F-covered monoclinic HfO2(-111), 18.3 F atoms/nm², reaction Hf* + 4 F* + NH3(g) → Hf vacancy + HfF4(NH3)(g) at a top Hf atom (originally bonded to already come out onto the surface, 6.3 Å from its site, and has 6 F), with surface reconstruction, 1.31 nm² surface cell
functional: RPBE//r2SCAN+rVV10
remark: not checked against measurements; the surface has many rebuilt forms, and lower ones may exist; the surface is metastable, as it has a lower form
overall reaction energy per atom removed: 0.31 eV

α-AlF3(01-12) at its fivefold-coordinated site, reaction Al* + 3 F* + 2 Sn(acac)2(g) → Al vacancy + AlF(acac)2(g) + 2 SnF(acac)(g) at a top Al atom (originally bonded to 5 F), 1.92 nm^2 surface supercell
functional: rev-vdW-DF2//r2SCAN+rVV10
remark: r2SCAN+rVV10 missed its lab check on which materials etch
overall reaction energy per atom removed: 3.37 eV

fluorinated (0001)-oriented alpha-phase Al2O3, fluorine areal density 15.3×10¹⁴ cm⁻², reaction Al* + 3 F* + C2H6(g) → Al vacancy + AlF2(C2H5)(g) + HF(g) at a top Al atom (originally bonded to 3 O and 3 F), 1.37 nm^2 surface supercell
functional: r2SCAN+rVV10
remark: this method missed its lab check on which materials etch
overall reaction energy per atom removed: 6.73 eV